BaSrSnS4 (P21/m)
functional: DFT-r2SCAN
formation energy: -1.66 eV per atom

HfPdAgAl (No. 216)
functional: PET-OMAD-S (machine-learned potential)
remark: without LO-TO splitting
highest zone-center phonon frequency: 227 cm⁻¹

BaUO$_4$ (No. 57)
functional: DD-RSH-CAM
calculated widest gap near the Fermi level: 5.642 eV
calculated gap between filled and empty levels: 5.642 eV

Pd5Se2 (C2/c), (001) surface, 8.2 Å film
functional: DFT-PBEsol
work function: 4.89 eV

ordered Cd$_{0.75}$Zn$_{0.25}$S (No. 160), In atom occupying a Zn lattice site, 1 out of 4
functional: DFT-HSE06
remark: doubtful
substitution energy: 1.37 eV

Ti8Al (I4/mmm), (001) surface, 3.9 Å film
functional: HSE03
remark: doubtful: it includes the strain energy of another functional's geometry
surface energy: 1.70 J/m²

CsNa$_2$TaS$_4$ (No. 121), (100)-oriented surface, 7.2 Å thick
functional: DFT-PBEsol
electron affinity: 3.26 eV

Hf$_4$P$_5$ (No. 87)
functional: MS-B86bl
reflectance at 589 nm: 40.15 %
refractive index at 589 nm: 3.385
extinction coefficient at 589 nm: 1.843
refractive index at 193 nm: 1.775
extinction coefficient at 193 nm: 2.304

CoFe (No. 187), Al atom occupying a Fe lattice site, 1 out of 18
functional: DFT-r2SCAN
density of states within about 0.4 eV of the Fermi level: 0.996 states/eV per atom
spin polarisation near the Fermi level: -71.36 %
largest spin moment on one atom: 2.866 μB

Cu$_3$IrIn$_8$ (No. 221)
functional: DFT-r2SCAN
volume: 21.0 Å³ per atom

CuSn2 (Pnma), (001) surface, 17.6 Å film
functional: DFT-HSE06
calculated band gap: 0.00 eV

TaMnCoGa (No. 216), Fe atom occupying a Co lattice site, 1 out of 8
functional: GAM
remark: doubtful: it includes the strain energy of another functional's geometry
substitution energy: 0.42 eV

Sc$_3$MnN (No. 167)
functional: WC
remark: doubtful: it includes the strain energy of another functional's geometry
formation energy: -0.82 eV per atom

Cs$_3$K$_2$AuAs$_2$ (No. 166), (11-20)-oriented surface, 11.9 Å thick
functional: N12
remark: doubtful: it includes the strain energy of another functional's geometry
surface energy: 0.23 J/m²

AgBiSTe (No. 129), (100)-oriented surface, 7.0 Å thick
functional: r²SCAN+SOC
work function: 5.01 eV

NaCdPS4 (I-4), (100) surface, 12.8 Å film
functional: TASK
ionization potential: 6.39 eV

In$_6$GaN$_2$As$_5$ (No. 160), neutral As vacancy (site 2 of 5), cell size N$_{atoms}$ = 42
functional: DFT-HSE06
density of states within about 0.4 eV of the Fermi level: 0.085 states/eV per atom

Ti$_2$Nb (No. 139), (001)-oriented surface, 4.4 Å thick
functional: mTASK
density of states within about 0.2 eV of the Fermi level: 1.624 states/eV per atom

Sc3ZnO (Pm-3m)
functional: SevenNet-l3i5 (machine-learned potential)
bulk modulus: 86 GPa

ZnPVO$_5$ (No. 15), neutral antisite P on the vanadium sublattice, cell size N$_{atoms}$ = 32
functional: DFT-PBEsol
density of states within about 0.4 eV of the Fermi level: 0.199 states/eV per atom
spin polarisation near the Fermi level: 99.95 %
net spin moment of the cell: 6 μB
largest spin moment on one atom: 1.625 μB

Ba$_2$Zn$_2$O$_2$SeTe (No. 156), I atom occupying a Se lattice site, 1 out of 4
functional: DFT-r2SCAN
remark: doubtful: the moment doesn't fit the electron count, so bands are partly filled on this k-mesh
calculated widest gap near the Fermi level: 0.609 eV
calculated gap between filled and empty levels: 0.000 eV

La$_2$Au$_3$ZnGa$_4$ (No. 115), neutral Au vacancy (4-fold site), cell size N$_{atoms}$ = 30
functional: DFT-r2SCAN
mean outward shift of the defect site's first shell of neighbours: -0.070 Å
largest shift of a host atom: 0.138 Å

LiSrP (No. 187), (11-20)-oriented surface, 6.4 Å thick
functional: HISS
calculated band gap: 0.84 eV

Nb$_2$Mo (No. 139), (001)-oriented surface, 4.9 Å thick
functional: DFT-r2SCAN
density of states within about 0.2 eV of the Fermi level: 0.725 states/eV per atom

Ti2CoGa3 (P63/mmc)
functional: DFT-r2SCAN
volume: 14.4 Å³ per atom

Te4BiAs3Cl4 (Cm)
functional: PET-MAD-S 1.6+D3(BJ) (machine-learned potential)
volume: 28.5 Å³ per atom

Ca3PdZn8 (C2/m)
functional: r²SCAN+D3(BJ)-ATM
formation energy: -0.37 eV per atom

Hf$_3$MnN (No. 63), neutral Mn vacancy, 30-atom cell, μ$_i$ = μ$_i$(pure element)
functional: optPBE-vdW
remark: doubtful: it includes the strain energy of another functional's geometry
formation energy: 1.33 eV

Pt$_3$Ni$_5$ (No. 123)
functional: PBEsol+DMFT
calculated band gap: 0.00 eV

TiPd2Sn, (100) film, about 8 Å thick ({110} on the underlying tetragonal axes)
functional: DFT-PBEsol
lattice constant a: 4.253 Å
lattice constant b: 7.148 Å
mean distance to the nearest neighbour: 2.698 Å
height between the outermost atoms: 6.702 Å

Mg3ZnMo4O16 (C2)
functional: DFT-PBEsol
remark: doubtful
hole mass (harmonic mean over directions): 2.364 m_e

Ni$_2$Se$_3$ (No. 167), (0001)-oriented surface, 13.0 Å thick
functional: DFT-r2SCAN
calculated band gap: 0.00 eV